Sc2SbTe (P4/mmm), (110) surface plane, slab thickness = 11.6 Å by LDA -> mean density of states in a window of roughly ±0.2 eV centred on EF 0.581 states/eV per atom
Y4AsP2 (P2_1/m) by r2SCAN-L -> mean density of states in a window of roughly ±0.4 eV centred on EF 0.583 states/eV per atom
Ba4PdAg3 (Pmm2), Pt substituting for Pd, 1 in 4 by r²SCAN -> a 4.609 angstrom, unit cell dimension b 4.887 angstrom, c lattice constant 12.34 angstrom, avg. dopant–NN distance (2 neighbors) 3.012 angstrom, lattice volume change on a per-atom basis -0.380 %
Au7In6Sn2 intermetallic (R3), zinc substitutional on indium (11-fold site), 1/12 substitution by r²SCAN -> ΔE_sub -0.04 eV
niobium silver fluoride (Nb2AgF12) (P-1), two-dimensional crystal, 2-layer slab by r2SCAN+D3(BJ) -> avg. NN distance rNN 1.918 angstrom, vertical height h between the lowest and highest atoms 16.53 angstrom, average layer spacing d_avg 8.702 angstrom
hafnium tantalum niobium carbide (Hf2Ta3Nb2C7) (I4mm) by rev-vdW-DF2 -> mean density of states in a window of roughly ±0.4 eV centred on EF 0.301 states/eV per atom
Mg3Sc4Ru intermetallic (P4/mmm), (110) surface plane, slab thickness = 11.4 Å by HSE -> calculated band gap 0.00 eV
Ag2HgSiS3Se (Cm), (010) surface plane, slab thickness = 3.9 Å by WC -> calculated smallest direct gap 0.745 eV
IrIn2 (I4/mcm), (101) surface, 10.7 Å film by HSE03+SOC -> workfunction 4.35 eV
Ge6Si5C (Cm) by PET-OMat-S (machine-learned potential) -> bulk modulus B0 78 GPa
La4PdPSeS (P2/m) by BLYP -> mean density of states in a window of roughly ±0.4 eV centred on EF 0.763 states/eV per atom
FeIr2Zn intermetallic (P4/mmm), cadmium substitutional on zinc, 1/8 substitution by MACE-MPA-0 (machine-learned potential) -> ΔE_sub 0.89 eV